Formula, Case, Functional, Remark, Thermodynamic charge-state transition energy (+7/+5) measured from the valence band top of amorphous In3GaZn2O8 [eV]
C_O + H near the interface of amorphous HfO2 on amorphous In3GaZn2O8, "in the amorphous In3GaZn2O8, 6.4 Å away from interface 2", HISS, one site in one model; the glass itself may hold the carrier; the passivant doesn't stay bonded at the defect; includes a wider rearrangement of the stack; the same calculation in HSE06 missed its lab check, 2.96